Simulation summary

Q: What does r²SCAN give for NaInGeS4 (I-4, tetragonal)?
A: The formation energy per atom is -0.80 eV atom⁻¹.

Q: What does r²SCAN give for Fe8Ag (I4/mmm) (spins ferromagnetic)?
A: The formation energy per atom is 0.12 eV atom⁻¹.